rev-vdW-DF2 predicts that MoOSe (P2<sub>1</sub>3, cubic) (remark: doubtful: the average over energy may be far from the value at the Fermi level itself, and can even change the other way) has a density of states N(E) averaged over approximately E<sub>F</sub> ± 0.4 eV of 0.862 states/eV per atom.